Calculated properties

At the rVV10 level, Ni3In [Pm-3m] shows a lowest optical phonon at the zone centre (negative if imaginary) of 124.7 cm⁻¹. According to rVV10, Au2Bi2O2SSe [No. 99] has a lowest optical phonon at the zone centre (negative if imaginary) of -112.4 cm⁻¹. At the HSE06 hybrid DFT level, D022 NbAl3 (under uniaxial strain of -0.5% in the [100] direction) shows a lowest optical phonon at the zone centre (negative if imaginary) of 178.3 cm⁻¹. According to r2SCAN meta-GGA, Al6PAs5 [P3m1] has a lowest optical phonon at the zone centre (negative if imaginary) of 48.03 cm⁻¹, a mean lattice thermal conductivity at 300 K of 57.53 W/(m K), a lattice thermal conductivity across the c axis at 300 K of 67.12 W/(m K) and a mean lattice thermal conductivity at 300 K with a single isotope of each element of 57.53 W/(m K). According to vdW-DF-cx, SrPb2SnO [No. 123] has a lowest optical phonon at the zone centre (negative if imaginary) of -54.82 cm⁻¹. According to r2SCAN meta-GGA, CdHfN2 [R-3m] (+1.6% biaxial strain in the (0001) plane, other dimensions held) has a lowest optical phonon at the zone centre (negative if imaginary) of 59.56 cm⁻¹, a mean electronic relative permittivity of 8.637, a long-wavelength refractive index (mean over directions) of 2.939 and a birefringence (extraordinary less ordinary index) of -0.205. According to r2SCAN meta-GGA, ferroelectric LiNbO3 [No. 161] has a lowest optical phonon at the zone centre (negative if imaginary) of 156.1 cm⁻¹. At the r2SCAN meta-GGA level, Sr6SnO8 [No. 225] shows a lowest optical phonon at the zone centre (negative if imaginary) of 73.56 cm⁻¹, a mean lattice thermal conductivity at 300 K of 5.541 W/(m K) and a mean lattice thermal conductivity at 300 K with a single isotope of each element of 5.561 W/(m K). According to MACE-MPA-0 (machine-learned potential), MgAg2SnSSe3 [No. 8] has a lowest optical phonon at the zone centre (negative if imaginary) of 40.59 cm⁻¹. At the PET-MAD-S 1.6 (machine-learned potential) level, Cr6S [No. 162] shows a lowest optical phonon at the zone centre (negative if imaginary) of 115.2 cm⁻¹. According to DFT (PBEsol), CoPt2Sn [No. 123] (remark: not the ground state) has a lowest optical phonon at the zone centre (negative if imaginary) of 71.03 cm⁻¹. At the PET-OMAD-S (machine-learned potential) level, MgScCuSn [No. 216] shows a lowest optical phonon at the zone centre (negative if imaginary) of 83.56 cm⁻¹. At the DFT-LDA level, Ge2S2SeTe [No. 156] shows a lowest optical phonon at the zone centre (negative if imaginary) of 13.49 cm⁻¹. At the HSE06 hybrid DFT level, Ba3SrTa2O9 [No. 164] shows a lowest optical phonon at the zone centre (negative if imaginary) of -93.49 cm⁻¹. According to PET-OMat-S (machine-learned potential), LaPd4Pt [Cmmm] has a lowest optical phonon at the zone centre (negative if imaginary) of 34.56 cm⁻¹. According to MACE-MPA-0 (machine-learned potential), La2Ru2Zn [Immm] has a lowest optical phonon at the zone centre (negative if imaginary) of 24.76 cm⁻¹.